First-principles data

At the r2SCAN level, AuPt2Sc4Zn (space group R-3m) shows a field gradient Vzz (Pt) of 2.52 ×10²¹ V/m², a field gradient's asymmetry (Pt) of 0.00, a field gradient Vzz (Au) of 1.41 ×10²¹ V/m², a field gradient's asymmetry (Au) of 0.00, a quadrupole coupling size (Au) of 18.7 MHz and a highest NQR line (Au) of 9.36 MHz.
According to r2SCAN + spin-orbit coupling, AsCuSr (space group P63/mmc) (remark: The undoped crystal's own electrons and holes change the coefficient by 10 μV/K or more up to 10¹⁹ per cm³ at 300 K, up to 10¹⁹ at 600 K and up to 10²⁰ at 900 K, and the second set's often at heavier doping and lower temperature too. Those values hang on the gap, and on giving electrons and holes the same relaxation time. r2SCAN usually makes a gap too narrow. HSE06 gives these bands a gap of 0.49 eV) has a undoped Seebeck coefficient (c, 600 K) of -4 μV/K.
According to LAK, ZrCl3 (zirconium trichloride) (space group P63/mcm) has a lattice constant a of 6.386 Å and a lattice constant c of 6.112 Å. In experiments on it, a = 6.384, c = 6.134 Å (β).
At the r2SCAN + spin-orbit coupling level, B4Co3Fe (space group Pm) shows a magnetic anisotropy constant of 0.22 MJ/m³ and a magnetic anisotropy energy of 0.083 meV per magnetic atom.
At the r2SCAN level, Ag2PtSc (space group I4/mmm) shows a field gradient Vzz (Pt) of -31.1 ×10²¹ V/m² and a field gradient's asymmetry (Pt) of 0.00.
According to r2SCAN, La2Pt2ScZr (space group Ibam) has a field gradient Vzz (Pt) of 14.2 ×10²¹ V/m² and a field gradient's asymmetry (Pt) of 0.10.
At the HSE06 level, a P-on-Hg antisite (PHg) in HgNa4P2 (space group R-3m) shows a transition level above valence band (+1/0) of 0.51 eV, a transition level below conduction band (+1/0) of 1.08 eV, a transition level above valence band (0/-1) of 1.44 eV and a transition level below conduction band (0/-1) of 0.14 eV.
At the HSE06 + spin-orbit coupling level, BiS6Sc3 (space group P21/m) shows a undoped Seebeck coefficient (best conducting, 900 K) of 238 μV/K.
At the r2SCAN+rVV10 level, MgS2O6F2 (magnesium fluorosulfate) (space group P-3) (T = 300 K) shows a frequency below which heat is carried (50%) of 63 cm-1 and a frequency below which heat is carried (90%) of 213 cm-1.
At the r2SCAN level, NbRh4Pt4 (space group I4/mmm) shows a field gradient Vzz (Pt) of -1.94 ×10²¹ V/m² and a field gradient's asymmetry (Pt) of 0.33.
According to r2SCAN, Ba2Mn2NP2 (space group C2/m) has a Curie Weiss temperature of -499 K.
According to r2SCAN with HSE06 band edges, a Nb atom occupying a Ti lattice site (NbTi) in PbTiO3 (lead titanate) (space group C2/c) (crystallographic site 4e at (0, 0.7, 0.25), synthesis conditions most favoring the defect) has a formation energy with Fermi level at valence band top (charge +1) of -2.02 eV, a formation energy with Fermi level at valence band top (charge 0) of 1.26 eV and a formation energy with Fermi level at valence band top (charge -1) of 5.02 eV.
At the r2SCAN level, Ir-193 Moessbauer spectrometry of IrMo3Ta6 (space group P21/m) shows a quadrupole splitting (Ir) of -1.55 mm/s, a field gradient Vzz (Ir) of -10.0 ×10²¹ V/m² and a field gradient's asymmetry (Ir) of 0.09.
At the HSE06 level, a Li atom occupying a Cd lattice site (LiCd) in As4CdIn4Se (space group R3m) shows a transition level above valence band (0/-1) of 0.04 eV and a transition level below conduction band (0/-1) of 0.39 eV.
According to r2SCAN with HSE06 band edges, a native Li interstitial (Li(i)) in CuLiO (space group I4/mmm) (remark: further charges may be stable) has a transition level above valence band (+1/0) of 1.16 eV and a transition level below conduction band (+1/0) of 1.13 eV.
At the r2SCAN level, C3Cr2Y2 (space group C2/m) shows a states at Fermi level of 0.33 per eV per atom and an unenhanced Sommerfeld coefficient of 5.39 mJ/(mol K²).
According to r2SCAN, the 197Au Mössbauer spectrum of Sr2AuAl6Si4 (space group R-3m) has a quadrupole splitting (Au) of -0.74 mm/s, a field gradient Vzz (Au) of -6.94 ×10²¹ V/m² and a field gradient's asymmetry (Au) of 0.00.
At the r2SCAN+rVV10 level, trigonal Co2AlSi2(0001) on cubic Si(111) shows an interface dipole of 0.70 eV.
At the r2SCAN + spin-orbit coupling level, Ca2CoAuN (space group P4/mmm) shows a magnetic anisotropy constant of -0.98 MJ/m³ and a magnetic anisotropy energy of -0.55 meV per magnetic atom.
At the r2SCAN level, Ir-193 Moessbauer spectrometry of Ga2IrSc5 (space group I4/mcm) shows a quadrupole splitting (Ir) of -1.16 mm/s, a field gradient Vzz (Ir) of -7.52 ×10²¹ V/m² and a field gradient's asymmetry (Ir) of 0.00.
According to r2SCAN, Au-197 Moessbauer spectrometry of Ag2AuLa6 (space group P-3m1) has a quadrupole splitting (Au) of 1.36 mm/s, a field gradient Vzz (Au) of 12.8 ×10²¹ V/m² and a field gradient's asymmetry (Au) of 0.00.
According to r2SCAN+rVV10, Pb2Se5 (space group P1) has a rms displacement at 298 K (Pb, a) of 0.164 Å, a rms displacement at 298 K (Pb, b) of 0.137 Å, a rms displacement at 298 K (Pb, c) of 0.136 Å, a rms displacement at 298 K (Se, a) of 0.117 Å, a rms displacement at 298 K (Se, b) of 0.132 Å and a rms displacement at 298 K (Se, c) of 0.132 Å.
According to r2SCAN, AuLi2NpO6 (space group C2/m) has a quadrupole coupling size (Au) of 157 MHz and a highest NQR line (Au) of 82.4 MHz.
At the r2SCAN level, Na3RhCl6 (sodium hexachlororhodate(III)) (space group P-31c) shows a hole Frohlich coupling of 9.95.